First-principles data

ordered Ga0.2Al0.8P0.2Sb0.8 (R3m), (0001)-plane biaxial strain: +2%; HSEsol; calculated smallest direct gap: 0.656 eV
Ag3SnF7 (Cm); DD-PBE0; calculated smallest direct gap: 4.278 eV
In4AlPAs4 (R3m), -1% uniaxial strain along [11-20]; r2SCAN; calculated smallest direct gap: 0.561 eV
ScZnRhO4 (Imma), +1.5% equibiaxial strain in (100), other strain components zero; GW (G₀W₀@PBE); calculated smallest direct gap: 1.743 eV
AcKSe2 (R-3m), (0001)-plane biaxial strain: -2%; RS-DDH; calculated smallest direct gap: 3.986 eV
ordered Ba0.5Sr0.5Te (R3m); HSE06; calculated smallest direct gap: 2.968 eV
K2NiF4-type Ba2ZrO4, (001)-plane biaxial strain: -4.5%; RS-DDH+SOC; calculated smallest direct gap: 5.463 eV
ordered Cs0.25Rb0.25K0.5I (P2/m); HSE06; calculated smallest direct gap: 4.796 eV; mh* (harmonic average over directions): 1.198 m₀; Hill shear modulus: 5.18 GPa; VRH-averaged elastic modulus E: 13.27 GPa; Poisson's ratio from the Hill-averaged bulk and shear moduli: 0.281; speed of sound (longitudinal, polycrystalline): 2.267 km/s
Na2PdF6 (P-3m1); HSE06; calculated smallest direct gap: 4.349 eV
RbLi2SbBr6 (R-3); DSH; calculated smallest direct gap: 5.003 eV
beta-Ag2CdI4 (I-42m), +2.4% equibiaxial strain in (100), other strain components zero; OFR2; calculated smallest direct gap: 1.904 eV
Li7TaO6 (R3), +1.2% biaxial strain in the (0001) plane; HISS; calculated smallest direct gap: 7.155 eV